DFT results

compound & symmetry & functional & volume per atom [Å^3/atom] \\
\hline
PbBeS$_2$ & R$\bar{3}$m & MACE-MPA-0 (machine-learned potential) & 18.8 \\